compound; symmetry; system; method; near-Fermi-level density of states (DOS, window half-width ≈ 0.2 eV) [states/eV per atom]
Au; -; thin film exposing the (110) face, thickness of about 9 Å, with substitution of the outermost Au by Cu; DFT (PBEsol); 0.329
ordered CdS0.5Se0.5; P4/nmm; (100)-oriented surface, 10.0 Å thick film; DFT-LDA; 0.079
TiOBr; Pmmn; two-dimensional structure, 1-layer; rev-vdW-DF2; 0.567
ordered Ga0.2Al0.8; C2/m; (001)-oriented surface, 18.2 Å thick film; DFT (PBEsol); 0.409